Simulation summary

HSE06 on r2SCAN+rVV10 geometries gives In-doped wurtzite Zn₀.₆₇Mg₀.₃₃O with In on 4.17% of cation sites and charge-compensating vacancies on 2.08% of cation sites (stress-free, single Zn₂₉Mg₁₆In₂O₄₈ special quasirandom structure, collective polarization reversal through the hexagonal-BN-like intermediate) (remark: not checked against measurements) an energy barrier for polarization reversal of 44.0 meV per formula unit.

r²SCAN predicts that wurtzite ZnO with Ce on 2.08% of the cation sites and compensating vacancies on 2.08% of the cation sites (stress-free, one quasi-random Zn46CeO48 cell, uniform polarization reversal through the layered hexagonal structure) (remark: not checked against measurements) has an energy barrier for polarization reversal of 117.7 meV per formula unit, a ΔE(reversed − initial), same dopant site occupancy of -0.1 meV per formula unit and a spontaneous polarisation along c, taken as half the switched charge of 88.0 μC/cm².

LDA gives wurtzite ZnO doped with 8.33% Ca on the cation sites ((0001) film with εxx = εyy = -1% in the film plane, one Zn₄₄Ca₄O₄₈ SQS supercell, all dipoles reversed together via the layered hexagonal structure) (remark: not checked against measurements) an energy barrier for polarization reversal of 285.7 meV per formula unit, a ΔE(reversed − initial), same dopant site occupancy of 0.1 meV per formula unit and a spontaneous polarisation along c, taken as half the switched charge of 88.4 μC/cm².

r²SCAN predicts that Ti-substituted Pca2₁ HfO₂, 6.25% of cation sites ((001) film, equibiaxial strain +2%, one SQS realization (Hf₃₀Ti₂O₆₄), lowest unconstrained path found for polarization switching in 32 f.u.) (remark: not checked against measurements; the path passes a structure below both polar states; its saddle is one of uniform reversal) has an energy barrier for polarization reversal of 3.3 meV per formula unit.

r²SCAN gives La,Nb-codoped polar orthorhombic HfO₂ (Pca2₁) with 6.25% La and 6.25% Nb on the cation sites (+2% biaxially strained (001) film, disorder represented by a single Hf₂₈La₂Nb₂O₆₄ SQS, concerted polarization flip via Pbcm as the oxygens pass between cations from one side of their plane to the other) (remark: not checked against measurements) an energy barrier for polarization reversal of 184.6 meV per formula unit, a ΔE(reversed − initial), same dopant site occupancy of 1.9 meV per formula unit and a spontaneous polarisation along c, taken as half the switched charge of 76.0 μC/cm².

HSE06 on r2SCAN+rVV10 geometries predicts that polar HfO₂ (Pca2_1, No. 29) with 12.5% Y occupancy of the cation positions, the dopants grouped on adjoining sites and 3.12% of the O positions left empty to compensate (zero stress, Hf₂₈Y₄O₆₂ supercell, lowest-energy unconstrained polarization switching path found for 32 formula units) (remark: not checked against measurements) has an energy barrier for polarization reversal of 23.5 meV per formula unit.

HSE06 on r2SCAN+rVV10 geometries gives wurtzite-structure GaN containing 25 at.% beryllium and 25 at.% tin relative to total cations (stress-free, single Ga₂₄Be₁₂Sn₁₂N₄₈ special quasirandom structure, collective polarization reversal through the hexagonal-BN-like intermediate) (remark: not checked against measurements) an energy barrier for polarization reversal of 354.0 meV per formula unit.

HSE06 on r2SCAN+rVV10 geometries predicts that Si-doped wurtzite AlN with Si on 6.25% of cation sites and charge-compensating vacancies on 2.08% of cation sites ((0001) film, equibiaxial strain -2%, one SQS realization (Al₄₄Si₃N₄₈), lowest unconstrained path found for polarization switching in 48 f.u.) (remark: not checked against measurements) has an energy barrier for polarization reversal of 75.6 meV per formula unit.

r2SCAN+rVV10 predicts that wurtzite-structure GaN containing 2.08 at.% lithium and 4.17 at.% silicon relative to total cations (stress-free, single Ga₄₅Si₂LiN₄₈ special quasirandom structure, collective polarization reversal through the hexagonal-BN-like intermediate) (remark: not checked against measurements) has an energy barrier for polarization reversal of 471.3 meV per formula unit, a ΔE(reversed − initial), same dopant site occupancy of -0.1 meV per formula unit and a spontaneous polarisation along c, taken as half the switched charge of 134.9 μC/cm².

LDA gives the noncentrosymmetric orthorhombic Pca2₁ polymorph of ZrO₂ ((101) orientation, +3% biaxial strain, uniform P reversal, polar ↔ spacer layer exchange) (remark: not checked against measurements) an energy barrier for polarization reversal of 11.7 meV per formula unit and a spontaneous polarisation along c, taken as half the switched charge of 46.7 μC/cm².

HSE06 on r2SCAN+rVV10 geometries gives Sr-doped polar orthorhombic Hf₀.₅Zr₀.₅O₂ (Pca2₁) with Sr on 3.12% of cation sites and charge-compensating vacancies on 1.56% of O sites (film orientation (111), biaxial strain -2%, one Zr₁₆Hf₁₅SrO₆₃ SQS, switching path: uniform, via tetragonal) (remark: not checked against measurements; the tetragonal structure is distorted) an energy barrier for polarization reversal of 46.2 meV per formula unit.

r2SCAN+rVV10 predicts that wurtzite ZnO doped with 8.33% Cd on the cation sites ((0001) film with εxx = εyy = +3% in the film plane, one Zn₄₄Cd₄O₄₈ SQS supercell, all dipoles reversed together via the layered hexagonal structure) (remark: not checked against measurements) has an energy barrier for polarization reversal of 105.9 meV per formula unit, a ΔE(reversed − initial), same dopant site occupancy of 0.0 meV per formula unit and a spontaneous polarisation along c, taken as half the switched charge of 69.5 μC/cm².

LDA predicts that polar o-phase HfO₂ (Pca21, No. 29) with S at an anion-site fraction of 6.25% (Pbcm-mediated uniform switching, O displaced through the metal planes, Hf₃₂O₆₀S₄ supercell, no external stress) (remark: not checked against measurements) has an energy barrier for polarization reversal of 90.5 meV per formula unit, a ΔE(reversed − initial), same dopant site occupancy of -0.2 meV per formula unit and a spontaneous polarisation along c, taken as half the switched charge of 54.8 μC/cm².

LDA predicts that wurtzite-structure AlN containing 12.5 at.% gallium and 12.5 at.% yttrium relative to total cations (stress-free, single Al₃₆Ga₆Y₆N₄₈ special quasirandom structure, collective polarization reversal through the hexagonal-BN-like intermediate) (remark: not checked against measurements) has an energy barrier for polarization reversal of 204.7 meV per formula unit and a ΔE(reversed − initial), same dopant site occupancy of -1.8 meV per formula unit.

LDA gives wurtzite-structure AlN containing 4.17 at.% indium and 4.17 at.% lanthanum relative to total cations (stress-free, single Al₄₄In₂La₂N₄₈ special quasirandom structure, collective polarization reversal through the hexagonal-BN-like intermediate) (remark: not checked against measurements) an energy barrier for polarization reversal of 235.5 meV per formula unit, a ΔE(reversed − initial), same dopant site occupancy of 1.6 meV per formula unit and a spontaneous polarisation along c, taken as half the switched charge of 131.0 μC/cm².

GGA-PBEsol gives cation–anion codoped Pca2₁ HfO₂ (Al on 6.25% of cation sites, H on 3.12% of anion sites) (stress-free, one Hf₃₀Al₂O₆₂H₂ SQS, homogeneous ferroelectric reversal along the tetragonal-mediated path) (remark: not checked against measurements; the tetragonal structure is distorted) an energy barrier for polarization reversal of 69.3 meV per formula unit, a ΔE(reversed − initial), same dopant site occupancy of 34.2 meV per formula unit and a spontaneous polarisation along c, taken as half the switched charge of 50.1 μC/cm².